Calculated properties

ordered PtS0.75Se1.25 (Cm), sheet, 1L | rVV10 (remark: doubtful) | E_vac − E_CBM: 4.39 eV
calcium indium nitride (CaInN) (P4/nmm), (1 1 0) face, t_film = 10.2 Å | optB88-vdW | calculated bandgap: 0.00 eV
copper indium hafnium selenide (CuInHfSe4) (Imma) | HSE06 | calculated maximum gap around the Fermi energy: 0.916 eV | calculated energy gap between occupied and unoccupied states: 0.916 eV
intermetallic TiPd3 (I4/mmm), (1 0 0) face, t_film = 7.7 Å | r2SCAN+rVV10 | DOS within ~0.2 eV of EF: 0.570 states/eV per atom
intermetallic Ir5ZnAl4 (P4/mmm), (1 0 1) face, t_film = 11.7 Å | GAM | workfunction: 3.93 eV
ordered LaNiGe0.5Si0.5 (P4mm), point defect Zn_{Si}, substitution level 1/4 | r2SCAN+rVV10+SOC | energy of substitution: 1.15 eV
lanthanum silver tin germanide (LaAg2SnGe) (I4mm) | r2SCAN | unit-cell parameter a: 4.463 angstrom | c-axis length: 11.44 angstrom
intermetallic BaSr8Ca4 (I4/m), (1 0 0) face, t_film = 14.8 Å | HSE06 | workfunction: 2.59 eV
intermetallic ZrPtCuAl (F-43m), (1 1 0) face, t_film = 4.5 Å | r2SCAN (remark: doubtful) | workfunction: 4.04 eV
ordered Sn0.3Ge0.3Si0.4 (Cm), point defect Ge_{i}^×, 30 atoms per supercell | B3PW91 | calculated maximum gap around the Fermi energy: 0.647 eV | calculated energy gap between occupied and unoccupied states: 0.647 eV
ordered PbSe0.5Te0.5 (Pm), point defect As_{Te} (site 3 of 3), substitution level 1/6 | r2SCAN (remark: doubtful: the cells may differ in a second way, such as a distortion that only some of them made, so their differences needn't come from the stated change) | average of the 6 shortest interatomic distances from the doping site: 3.011 angstrom | per-atom volume change ΔV/V0: -3.532 %
ordered RbSbS0.5Se1.5 (P1), point defect P_{Se} (site 1 of 3), substitution level 1/12 | PET-OMat-S (machine-learned potential) | energy of substitution: 1.71 eV